β-Ga2O3 (C2/m), interstitial Al, charge +3 by DFT (PBEsol) → on-site force constant of Al along the softest direction 17.8 eV/Å², on-site IFC of Al (intermediate axis) 20.6 eV/Å², largest eigenvalue of the on-site force-constant matrix of Al 23.3 eV/Å²